Relaxed structures from a DFT study of the reaction O-Co(EtCp)* + H2O → O-Co(OH)* + EtCpH (co-reactant's ligand exchange; following O-H* + Co(EtCp)2 → O-Co(EtCp)* + EtCpH; the grafted Co is bonded to one O and one OH of the surface) on α-cristobalite SiO2(101) with 4.9 single silanols per nm²

They can include metastable forms and reference structures, such as a clean host or a free molecule. Learned potentials proposed many of the starting structures, and made any amorphous part.

A slab (C7CoH24O64Si32, net moment 3 μB), relaxed in r2SCAN+rVV10 with the first 40 atoms held:
128
Lattice="12.8567 0 0 -2.0524 12.6918 0 0 0 25" pbc="T T F"
H 7.08 2.814 6
H 3.353 5.987 6
H -0.375 9.16 6
H 8.755 12.333 6
H 1.73 0.184 6.474
H 10.859 3.357 6.474
H 7.132 6.53 6.474
H 3.405 9.703 6.474
O 5.86 1.102 7.332
O 2.133 4.275 7.332
O 11.262 7.448 7.332
O 7.535 10.621 7.332
Si 6.589 2.542 7.355
Si 2.862 5.715 7.355
Si -0.866 8.888 7.355
Si 8.264 12.061 7.355
Si 2.254 0.294 7.843
O 9.266 0.518 7.774
Si 11.383 3.467 7.843
O 5.539 3.691 7.774
Si 7.656 6.64 7.843
O 1.812 6.864 7.774
Si 3.929 9.813 7.843
O 10.942 10.037 7.774
O 0 2.816 7.898
O 9.129 5.989 7.898
O 5.402 9.162 7.898
O 1.675 12.335 7.898
Si 5.232 0.017 8.345
O 2.383 1.84 8.29
Si 1.505 3.19 8.345
O 11.512 5.013 8.29
Si 10.634 6.363 8.345
O 7.785 8.186 8.29
Si 6.907 9.536 8.345
O 4.058 11.358 8.29
O 7.806 2.577 8.414
O 4.078 5.75 8.414
O 0.351 8.923 8.414
O 9.48 12.096 8.414
Si 9.105 1.72 8.852
O 10.407 2.676 8.864
Si 5.376 4.889 8.855
O 6.679 5.847 8.865
Si 1.652 8.068 8.858
O 2.957 9.018 8.862
Si 10.779 11.238 8.851
O -0.777 12.194 8.863
O 5.284 0.679 9.808
O 1.517 3.821 9.831
O 10.65 7.001 9.826
O 6.909 10.168 9.832
O 5.179 4.303 10.348
O 10.564 10.664 10.345
O 8.922 1.147 10.354
O 1.47 7.523 10.37
O 1.717 11.687 11.117
Si 4.547 0.408 11.212
O 9.161 5.358 11.239
O 0.018 2.201 11.261
Si 0.845 3.595 11.277
Si 9.962 6.766 11.261
O 5.459 8.514 11.276
Si 6.242 9.93 11.277
O 3.532 1.625 11.51
O -0.136 4.835 11.609
O 8.951 7.983 11.587
O 5.226 11.142 11.621
Si 9.378 1.374 11.891
Si 5.623 4.502 11.894
Si 1.91 7.773 11.914
Si 11.057 10.881 11.873
O -0.331 10.275 12.095
O 10.838 0.76 12.181
O 7.106 3.923 12.155
O 3.37 7.149 12.208
O -1.695 12.451 12.239
O 9.487 2.941 12.261
O 5.715 6.07 12.264
O 2.026 9.334 12.291
O 5.699 0.439 12.359
Si 12.392 1.136 12.392
O 1.998 3.573 12.414
Si 8.65 4.316 12.379
O 11.112 6.781 12.399
Si 4.932 7.471 12.412
O 7.406 9.966 12.404
Si 1.205 10.74 12.357
Si 3.316 2.679 12.724
Si 8.734 9.103 12.739
Si 4.977 12.307 12.711
O 8.305 0.594 12.827
O 4.58 3.689 12.83
Si -0.399 5.953 12.752
O 0.841 6.987 12.849
O 10.003 10.098 12.828
O 1.478 11.556 13.699
O 8.885 5.004 13.84
O -0.212 1.788 13.864
O 5.218 8.116 13.88
H 3.227 0.893 14.057
O 3.013 1.844 14.086
H 0.7 1.736 14.183
H 9.79 4.956 14.176
O -0.737 5.234 14.175
H 6.142 8.092 14.166
O 8.397 8.375 14.16
O 4.64 11.613 14.179
H 8.772 7.5 14.31
H -0.318 4.388 14.36
H 5.261 10.941 14.483
H -0.109 8.901 14.815
Co 2.698 10.974 15.017
H -0.758 11.309 15.209
H 2.446 8.031 15.296
H 10.761 10.196 15.523
C -0.135 9.33 15.823
C 2.428 8.938 15.884
C -1.106 10.504 15.86
C 1.263 9.669 16.24
H 4.583 9.251 16.346
C 3.563 9.596 16.426
H -0.507 8.527 16.471
H -1.207 10.904 16.871
C 1.689 10.813 16.969
C 3.108 10.77 17.096
H 1.049 11.59 17.359
H 3.719 11.48 17.633

A slab (CoH16O65Si32, net moment 1 μB), relaxed in r2SCAN+rVV10 with the first 40 atoms held:
114
Lattice="12.8567 0 0 -2.0524 12.6918 0 0 0 25" pbc="T T F"
H 7.08 2.814 6
H 3.353 5.987 6
H -0.375 9.16 6
H 8.755 12.333 6
H 1.73 0.184 6.474
H 10.859 3.357 6.474
H 7.132 6.53 6.474
H 3.405 9.703 6.474
O 5.86 1.102 7.332
O 2.133 4.275 7.332
O 11.262 7.448 7.332
O 7.535 10.621 7.332
Si 6.589 2.542 7.355
Si 2.862 5.715 7.355
Si -0.866 8.888 7.355
Si 8.264 12.061 7.355
Si 2.254 0.294 7.843
O 9.266 0.518 7.774
Si 11.383 3.467 7.843
O 5.539 3.691 7.774
Si 7.656 6.64 7.843
O 1.812 6.864 7.774
Si 3.929 9.813 7.843
O 10.942 10.037 7.774
O 0 2.816 7.898
O 9.129 5.989 7.898
O 5.402 9.162 7.898
O 1.675 12.335 7.898
Si 5.232 0.017 8.345
O 2.383 1.84 8.29
Si 1.505 3.19 8.345
O 11.512 5.013 8.29
Si 10.634 6.363 8.345
O 7.785 8.186 8.29
Si 6.907 9.536 8.345
O 4.058 11.358 8.29
O 7.806 2.577 8.414
O 4.078 5.75 8.414
O 0.351 8.923 8.414
O 9.48 12.096 8.414
Si 9.112 1.726 8.834
O 10.409 2.681 8.863
Si 5.377 4.896 8.852
O 6.681 5.848 8.862
Si 1.644 8.06 8.85
O 2.95 9.016 8.864
Si 10.774 11.236 8.851
O -0.775 12.189 8.863
O 1.544 3.822 9.826
O 10.653 7.025 9.816
O 6.955 10.145 9.838
O 5.274 0.582 9.882
O 8.946 1.141 10.326
O 1.413 7.429 10.316
O 10.516 10.674 10.338
O 5.191 4.333 10.353
O 0.089 2.145 11.226
O 9.174 5.415 11.239
O 1.661 11.636 11.218
Si 4.551 0.308 11.305
Si 0.886 3.555 11.269
Si 10.003 6.804 11.273
O 5.432 8.547 11.276
Si 6.306 9.9 11.288
O -0.136 4.749 11.621
O 9.014 8.022 11.639
O 5.37 11.189 11.612
O 3.652 1.583 11.7
Si 9.454 1.444 11.826
Si 1.917 7.644 11.839
Si 5.697 4.573 11.874
Si 11.048 10.856 11.857
O 3.394 7.022 12.02
O -0.38 10.144 11.993
O 10.877 0.758 12.129
O 7.157 3.921 12.091
O 9.593 3.008 12.152
O 2.013 9.21 12.18
O -1.635 12.421 12.228
O 5.81 6.134 12.257
Si 12.441 1.099 12.361
O 2.054 3.535 12.387
Si 8.693 4.341 12.352
O 11.179 6.76 12.377
Si 4.903 7.472 12.39
Si 1.135 10.568 12.364
O 5.664 0.15 12.547
O 7.419 9.904 12.453
Si 5.158 12.319 12.718
O 8.313 0.774 12.77
Si 3.415 2.762 12.786
O 4.654 3.795 12.839
Si -0.376 5.883 12.755
O 0.907 6.863 12.836
Si 8.787 9.108 12.825
O 10.001 10.164 12.867
O -0.197 1.776 13.828
O 8.846 4.934 13.849
O 1.3 11.196 13.817
O 5.089 8.076 13.867
Co 3.094 11.348 14.146
O 3.206 2.082 14.248
H 9.735 5.121 14.175
O -0.727 5.172 14.175
H 0.635 1.572 14.27
H -0.423 4.267 14.303
O 8.677 8.444 14.289
H 4.406 8.682 14.275
O 5.037 11.715 14.262
H 7.938 7.853 14.46
H 5.575 10.968 14.553
H 3.658 2.475 14.996
H 2.507 9.296 14.97
O 3.356 9.755 14.95

A slab (CoH16O65Si32, net moment 3 μB), relaxed in r2SCAN+rVV10 with the first 40 atoms held:
114
Lattice="12.8567 0 0 -2.0524 12.6918 0 0 0 25" pbc="T T F"
H 7.08 2.814 6
H 3.353 5.987 6
H -0.375 9.16 6
H 8.755 12.333 6
H 1.73 0.184 6.474
H 10.859 3.357 6.474
H 7.132 6.53 6.474
H 3.405 9.703 6.474
O 5.86 1.102 7.332
O 2.133 4.275 7.332
O 11.262 7.448 7.332
O 7.535 10.621 7.332
Si 6.589 2.542 7.355
Si 2.862 5.715 7.355
Si -0.866 8.888 7.355
Si 8.264 12.061 7.355
Si 2.254 0.294 7.843
O 9.266 0.518 7.774
Si 11.383 3.467 7.843
O 5.539 3.691 7.774
Si 7.656 6.64 7.843
O 1.812 6.864 7.774
Si 3.929 9.813 7.843
O 10.942 10.037 7.774
O 0 2.816 7.898
O 9.129 5.989 7.898
O 5.402 9.162 7.898
O 1.675 12.335 7.898
Si 5.232 0.017 8.345
O 2.383 1.84 8.29
Si 1.505 3.19 8.345
O 11.512 5.013 8.29
Si 10.634 6.363 8.345
O 7.785 8.186 8.29
Si 6.907 9.536 8.345
O 4.058 11.358 8.29
O 7.806 2.577 8.414
O 4.078 5.75 8.414
O 0.351 8.923 8.414
O 9.48 12.096 8.414
Si 9.108 1.721 8.846
O 10.408 2.676 8.864
Si 5.375 4.89 8.852
O 6.678 5.845 8.864
Si 1.652 8.065 8.854
O 2.952 9.023 8.863
Si 10.78 11.238 8.852
O -0.774 12.193 8.863
O 5.272 0.655 9.826
O 1.539 3.845 9.817
O 10.63 7.005 9.827
O 6.909 10.163 9.832
O 8.935 1.138 10.345
O 5.167 4.286 10.336
O 1.474 7.491 10.354
O 10.578 10.676 10.351
O 0.081 2.198 11.228
O 1.74 11.696 11.23
Si 4.576 0.414 11.254
Si 0.868 3.613 11.26
O 9.162 5.407 11.298
Si 9.975 6.807 11.289
O 5.463 8.538 11.325
Si 6.272 9.934 11.293
O 3.57 1.629 11.58
O -0.142 4.823 11.594
O 8.992 8.041 11.632
O 5.262 11.167 11.623
Si 9.439 1.403 11.86
Si 5.662 4.502 11.864
Si 1.947 7.706 11.891
Si 11.082 10.897 11.876
O 10.893 0.772 12.137
O 7.129 3.866 12.078
O -0.315 10.253 12.089
O 9.545 2.969 12.201
O 5.789 6.07 12.202
O 3.41 7.088 12.159
O -1.626 12.469 12.231
O 2.064 9.278 12.257
O 5.738 0.43 12.397
Si 12.444 1.148 12.365
O 2.028 3.617 12.39
Si 8.651 4.31 12.38
O 11.158 6.8 12.391
Si 4.968 7.44 12.427
O 7.438 10 12.405
Si 1.218 10.661 12.379
Si 3.342 2.742 12.738
Si 5.06 12.347 12.695
O 8.373 0.637 12.822
O 4.617 3.729 12.834
Si -0.381 5.937 12.751
O 0.885 6.942 12.843
Si 8.773 9.156 12.796
O 10.034 10.163 12.858
O -0.187 1.827 13.831
O 1.494 11.327 13.823
O 8.756 4.888 13.886
O 5.335 7.966 13.903
O 2.998 1.982 14.14
H 3.299 1.069 14.224
H 0.722 1.803 14.164
O -0.694 5.208 14.169
H 9.621 5.159 14.214
O 4.779 11.678 14.199
H -0.424 4.288 14.268
O 8.587 8.501 14.26
H 7.739 8.069 14.419
H 4.734 8.47 14.509
H 5.504 11.215 14.637
Co 2.985 10.759 14.689
O 3.89 9.442 15.544
H 3.496 8.936 16.258

A slab (CoH16O65Si32, net moment 1 μB), relaxed in r2SCAN+rVV10 with the first 40 atoms held:
114
Lattice="12.8567 0 0 -2.0524 12.6918 0 0 0 25" pbc="T T F"
H 7.08 2.814 6
H 3.353 5.987 6
H -0.375 9.16 6
H 8.755 12.333 6
H 1.73 0.184 6.474
H 10.859 3.357 6.474
H 7.132 6.53 6.474
H 3.405 9.703 6.474
O 5.86 1.102 7.332
O 2.133 4.275 7.332
O 11.262 7.448 7.332
O 7.535 10.621 7.332
Si 6.589 2.542 7.355
Si 2.862 5.715 7.355
Si -0.866 8.888 7.355
Si 8.264 12.061 7.355
Si 2.254 0.294 7.843
O 9.266 0.518 7.774
Si 11.383 3.467 7.843
O 5.539 3.691 7.774
Si 7.656 6.64 7.843
O 1.812 6.864 7.774
Si 3.929 9.813 7.843
O 10.942 10.037 7.774
O 0 2.816 7.898
O 9.129 5.989 7.898
O 5.402 9.162 7.898
O 1.675 12.335 7.898
Si 5.232 0.017 8.345
O 2.383 1.84 8.29
Si 1.505 3.19 8.345
O 11.512 5.013 8.29
Si 10.634 6.363 8.345
O 7.785 8.186 8.29
Si 6.907 9.536 8.345
O 4.058 11.358 8.29
O 7.806 2.577 8.414
O 4.078 5.75 8.414
O 0.351 8.923 8.414
O 9.48 12.096 8.414
Si 9.112 1.727 8.836
Si 5.377 4.897 8.85
Si 1.648 8.061 8.848
O 10.409 2.68 8.864
O 6.681 5.847 8.862
O 2.95 9.02 8.862
Si 10.772 11.233 8.855
O -0.777 12.186 8.863
O 1.507 3.812 9.834
O 10.69 7.019 9.813
O 6.949 10.168 9.83
O 5.272 0.588 9.878
O 8.935 1.163 10.335
O 1.454 7.422 10.314
O 10.506 10.652 10.337
O 5.183 4.339 10.352
O 9.176 5.417 11.223
O 1.633 11.673 11.223
Si 4.544 0.331 11.302
O 0.111 2.152 11.312
Si 0.881 3.577 11.303
Si 10.03 6.793 11.259
O 5.461 8.551 11.267
Si 6.308 9.92 11.28
O 9.027 8.016 11.577
O 5.36 11.188 11.633
O 3.659 1.615 11.695
O -0.133 4.777 11.666
Si 9.451 1.446 11.838
Si 1.952 7.673 11.832
Si 5.709 4.573 11.866
Si 11.044 10.822 11.857
O -0.374 10.125 11.977
O 10.868 0.746 12.114
O 7.17 3.914 12.056
O 3.427 7.056 12.065
O 2.049 9.248 12.131
O 9.589 3.005 12.201
O -1.661 12.386 12.223
Si 8.702 4.347 12.341
O 5.844 6.135 12.251
Si 1.134 10.576 12.35
Si 12.429 1.072 12.4
O 2.086 3.591 12.382
O 11.174 6.753 12.391
Si 4.95 7.481 12.392
O 7.443 9.929 12.427
O 5.657 0.166 12.539
Si 5.142 12.332 12.726
O 8.308 0.774 12.778
Si 3.425 2.789 12.785
O 4.675 3.811 12.848
Si -0.343 5.93 12.798
O 0.927 6.926 12.829
Si 8.775 9.072 12.775
O 10.025 10.081 12.877
O 8.97 4.923 13.834
O 1.288 11.168 13.82
O 12.571 1.653 13.903
O 5.195 8.1 13.863
H 8.797 5.853 14.025
O 3.22 2.075 14.232
O 8.509 8.267 14.166
Co 3.072 11.34 14.164
H 0.595 1.685 14.29
O -0.486 5.314 14.282
H 4.495 8.694 14.273
O 5.005 11.745 14.277
H 7.578 8.215 14.416
H 11.564 4.828 14.478
H 5.539 11.004 14.586
H 2.576 9.222 14.905
O 3.404 9.719 14.904
H 3.425 2.587 15.016

A slab (CoH16O65Si32, net moment 3 μB), relaxed in r2SCAN+rVV10 with the first 40 atoms held:
114
Lattice="12.8567 0 0 -2.0524 12.6918 0 0 0 25" pbc="T T F"
H 7.08 2.814 6
H 3.353 5.987 6
H -0.375 9.16 6
H 8.755 12.333 6
H 1.73 0.184 6.474
H 10.859 3.357 6.474
H 7.132 6.53 6.474
H 3.405 9.703 6.474
O 5.86 1.102 7.332
O 2.133 4.275 7.332
O 11.262 7.448 7.332
O 7.535 10.621 7.332
Si 6.589 2.542 7.355
Si 2.862 5.715 7.355
Si -0.866 8.888 7.355
Si 8.264 12.061 7.355
Si 2.254 0.294 7.843
O 9.266 0.518 7.774
Si 11.383 3.467 7.843
O 5.539 3.691 7.774
Si 7.656 6.64 7.843
O 1.812 6.864 7.774
Si 3.929 9.813 7.843
O 10.942 10.037 7.774
O 0 2.816 7.898
O 9.129 5.989 7.898
O 5.402 9.162 7.898
O 1.675 12.335 7.898
Si 5.232 0.017 8.345
O 2.383 1.84 8.29
Si 1.505 3.19 8.345
O 11.512 5.013 8.29
Si 10.634 6.363 8.345
O 7.785 8.186 8.29
Si 6.907 9.536 8.345
O 4.058 11.358 8.29
O 7.806 2.577 8.414
O 4.078 5.75 8.414
O 0.351 8.923 8.414
O 9.48 12.096 8.414
Si 9.107 1.722 8.848
Si 5.376 4.893 8.845
Si 1.653 8.063 8.85
O 10.409 2.675 8.866
O 6.679 5.847 8.864
O 2.95 9.026 8.862
Si 10.778 11.235 8.856
O -0.776 12.191 8.864
O 5.234 0.65 9.835
O 1.51 3.834 9.824
O 10.678 7.011 9.818
O 6.919 10.185 9.823
O 5.178 4.299 10.333
O 1.508 7.445 10.334
O 10.57 10.652 10.349
O 8.919 1.163 10.354
Si 4.573 0.438 11.291
O 0.141 2.183 11.323
Si 0.89 3.619 11.297
O 9.212 5.394 11.265
Si 10.029 6.793 11.273
O 5.485 8.557 11.303
Si 6.292 9.952 11.284
O 1.716 11.737 11.303
O 9.017 8.012 11.585
O 5.285 11.174 11.64
O 3.601 1.671 11.656
O -0.13 4.819 11.65
Si 5.728 4.535 11.835
Si 9.46 1.394 11.862
Si 2.004 7.696 11.856
Si 11.096 10.843 11.872
O 7.185 3.871 12.023
O 10.909 0.736 12.073
O 3.469 7.077 12.149
O -0.3 10.192 12.052
O 5.886 6.104 12.167
O 2.125 9.277 12.15
O -1.624 12.41 12.232
O 9.579 2.952 12.254
O 5.772 0.449 12.394
Si 12.452 1.092 12.393
O 2.09 3.669 12.379
Si 8.707 4.307 12.355
O 11.188 6.791 12.395
Si 5.022 7.45 12.404
O 7.471 9.994 12.385
Si 1.226 10.614 12.381
Si 5.079 12.358 12.708
O 8.405 0.631 12.839
Si 3.411 2.83 12.77
O 4.693 3.813 12.848
Si -0.325 5.968 12.788
O 0.944 6.967 12.83
Si 8.78 9.107 12.759
O 10.062 10.082 12.865
O 12.562 1.674 13.901
O 8.929 4.883 13.858
O 5.409 7.968 13.883
O 1.473 11.141 13.875
H 8.756 5.815 14.035
O 3.164 2.129 14.218
O 8.48 8.341 14.163
O 4.79 11.699 14.215
H 0.586 1.808 14.266
O -0.46 5.341 14.272
H 7.531 8.221 14.327
H 11.605 4.826 14.455
H 4.809 8.484 14.494
Co 3.021 10.721 14.685
H 5.52 11.265 14.673
H 3.576 2.533 14.983
O 3.997 9.423 15.519
H 3.602 8.893 16.215
